Calculated properties

1. gaseous OsO2F, name: fluorodioxoosmium: ωB97X-D3(BJ) Os-O distance (center to ligand) 1.668 Å, Os-F distance 1.853 Å, F-Os-O angle 119 degrees, O-Os-O angle 123 degrees